Calculations on orthorhombic AgCsKSb [Ama2, No. 40] with r2SCAN yield an effective mass of electrons of 0.69 mₑ.
With r2SCAN, we obtain for orthorhombic HfRuTi [Cmcm, No. 63] a ΔE_f of -0.52 eV atom⁻¹.
With HSE06, we obtain for monoclinic EuIn4 [C2/m, No. 12] a net magnetization of 1.42 μB per atom.
With HSE06, we obtain for a slab cut parallel to the (11-20) plane of Br6CrMgRb (about 10 Å thick) a maximum local spin moment of 3.030 Bohr magnetons.